DFT results

L10 NiFe (space group P4/mmm), +3.6% shear strain between [110] and [001]; DFT (PBEsol); average nearest-neighbor distance ⟨dNN⟩ 2.438 Å; minimum first-shell coordination distance d_min of Ni 2.438 Å; longest Ni bond length in the first coordination shell 2.528 Å